HgCdS2 (I-42d) | r²SCAN+rVV10 | volume: 25.3 Å^3/atom
Lu$_2$ZrO$_5$ (lutetium zirconium oxide) (No. 2) | r2SCAN | volume: 13.0 Å^3/atom